HfAl₄C₄ (P-3m1), V(C) (q = 0), Wyckoff position 2d (1/3, 2/3, 0.63), C-rich conditions
functional: DFT-r2SCAN
defect formation energy: 0.6 eV

M-LiTa₃O₈, N(O), 8f lattice site located at 0.12, 0.2, 0.6
functional: r²SCAN with HSE06 band edges
emission linewidth at 300 K for electron capture by the 0 charge state: 0.72 eV

PBr7 (Pnma), (110) surface, ending in half a plane of Br over half a plane of Br, Br, Br, half a plane of Br, half a plane of Br and P
functional: r²SCAN+rVV10
position of filled surface states above the valence band edge: 0.36 eV
isotropic surface stress f (tensile positive): 0.2 N/m

monoclinic bismuth titanate, Pb(Bi), site at 0.45 0.25 0.74, multiplicity 2, Wyckoff letter a
functional: r²SCAN with HSE06 band edges
emission linewidth at 300 K for electron capture by the 0 charge state: 0.58 eV

ZnGa2O4 (Imma), Ce on Zn's site
functional: r²SCAN with HSE06 band edges
remark: further charges may be stable
number of unpaired electrons in the +2 charge state: 0.00
number of unpaired electrons in the +1 charge state: 1

CdErCsTe3 (Cmcm), Fe atom occupying an Er lattice site
functional: DD-RSH-CAM
remark: 4f levels left out
(0/1-) thermodynamic transition level above the valence band edge: 0.35 eV
(0/1-) thermodynamic transition level below the conduction band edge: 2.21 eV

niobium oxide diiodide (NbOI₂) (C2), (401) facet, I-terminated, with I, NbO, I and NbO beneath, from the bulk band edges
functional: r²SCAN+rVV10
ionisation energy: 5.8 eV

NaBaPdH₃ (P6₃/mmc), V(H)
functional: r²SCAN with HSE06 band edges
zero-phonon line energy E_ZPL for capture of a hole by the defect with charge 0: 1.32 eV
relaxation energy for hole capture in charge state 0: 0.51 eV
mean phonon energy ħω for hole capture at q = 0: 45 meV
lower bound on the Huang–Rhys factor S for hole capture in charge state 0: 11.3
classical barrier ΔEb for non-radiative hole capture in the 0 charge state: 0.32 eV
Eem (radiative h⁺ capture, initial charge 0): 0.81 eV

Ba₃MgGeN₄ (Pnna), (011) facet, terminated by half a layer of MgN₂, with Ba beneath
functional: DFT-r2SCAN
Δz of surface Mg (positive away from the slab center): -0.24 Å

HZO (HfZrO₄) (Cmmm), (010) facet, O-terminated, with HfZrO₂ beneath, from the bulk band edges
functional: DFT-r2SCAN
conduction band minimum below the vacuum level: 3.5 eV

thallium formate (TlHCO₂) (Pnna), S(O)
functional: DD-RSH-CAM
(1+/0) thermodynamic transition level above the valence band edge: 1.52 eV
(1+/0) thermodynamic transition level below the conduction band edge: 4.30 eV

Ruddlesden-Popper distrontium iridium tetroxide, V(Sr) (q = 0), Sr-rich conditions
functional: DFT-r2SCAN
unrelaxed defect formation energy: 7.09 eV
net moment change: 2.2 μB

stannite Cu2ZnSiTe4 (I-42m), Zn on Cu's site
functional: r²SCAN+rVV10 with HSE06 band edges
remark: further charges may be stable
(1+/0) thermodynamic transition level above the valence band edge: 1.01 eV
(1+/0) thermodynamic transition level below the conduction band edge: 0.02 eV

cubic indium oxide, Ga(In)–Al(In) center
functional: DFT-HSE06
E_bind (isolated defects minus complex) for (Al(In)-Ga(In)) (q = +1) from Al(In) (q = +1) + Ga(In) (q = 0): 0.11 eV
E_bind (isolated defects minus complex) for (Al(In)-Ga(In)) (q = 0) from Al(In) (q = 0) + Ga(In) (q = 0): -0.14 eV

SrCaTeSe (R3m), Se vacancy, in the growth that favours it most
functional: r²SCAN+rVV10 with HSE06 band edges
remark: further charges may be stable
defect formation energy with EF halfway between the VBM and CBM: -0.09 eV

LaV₃O₉ (P2₁/m), Vac(V) (q = 0), 4f site (0.44, 0.57, 0.3), under V-rich conditions
functional: DFT-r2SCAN
unrelaxed defect formation energy: 16.77 eV
net moment change: 1 μB